First-principles data

optB88-vdW//rev-vdW-DF2 gives the reaction H2O2* → OOH* + H* on Mo(110) precovered with 1.7 PhEt per nm² (1.75 nm² cell, PhEt: ethylbenzene) (remark: the same calculation in rev-vdW-DF2 missed its lab check on clean surfaces' barriers; the search may have missed a lower arrangement of the layer; only an estimate, as no saddle converged; a reactant or product has no intact minimum) an energy of the transition state relative to the gas-phase reactant of -0.69 eV.
RPBE//rev-vdW-DF2 predicts that HCOOH* dissociation into COOH* + H* on the Rh(111) surface at an acac coverage of 1.9 nm⁻² (1.57 nm² cell, acac: acetylacetonate) (remark: any barrier to entering the layer is left out) has an energy of the transition state relative to the gas-phase reactant of 0.78 eV.
r2SCAN+rVV10//rev-vdW-DF2 predicts that the reaction Ir(EtCp)(chd)* → Ir(cyclo[C(CHCH3)CHCHCHCH])(chd)* + H* on Ir(211) precovered with 7.7 CO per nm² (1.82 nm² cell, chd: 1,3-cyclohexadiene) (remark: the same calculation in rev-vdW-DF2 missed its lab check on clean surfaces' barriers; the barrier may be far too high, as the path may not begin at the reactant's lowest pose) has an energy of the transition state relative to the gas-phase reactant of -1.90 eV.
rev-vdW-DF2 gives the formation of HCO* and H* from HCHO* on the Ru(0001) slab with Cp preadsorbed at a surface density of 1.9 nm⁻² (cell cross-section 1.59 nm^2) (remark: this method missed its lab check on clean surfaces' barriers; any barrier to entering the layer is left out; a reactant or product has no intact minimum) an energy of the transition state relative to the gas-phase reactant of -1.26 eV.